Calculated properties

With RPBE//rev-vdW-DF2, we obtain for the reaction Rh(chd)* → Rh* + chd* on Rh(211) (chd: 1,3-cyclohexadiene) an activation energy (E_a) relative to the adsorbed reactant state of 0.91 eV.
With r2SCAN meta-GGA, we obtain for Cu_Ga in hexagonal GaN (remark: the spin is unsure) a Cu local moment for q = -1 (PAW sphere) of 0.55 μB.
With CCSD(T)//ωB97X-D3(BJ), we obtain for gaseous SeMe(iPr) (name: isopropyl(methyl)selenium) a vertical IP of 8.18 eV.
Calculations on vacancy-mediated migration of cobalt in MoP [No. 187] (on Mo's site, paired with a vacancy of Mo, rich limits set by the pure elements or spontaneous vacancies, ignoring other compounds) with PBEsol on r²SCAN geometries (remark: the same calculation in r2SCAN missed its lab check; diffusion in real samples may be far faster) yield a Mo-rich activation energy for diffusion via equilibrium vacancies of 6.21 eV and a P-rich activation energy for diffusion via equilibrium vacancies of 4.69 eV.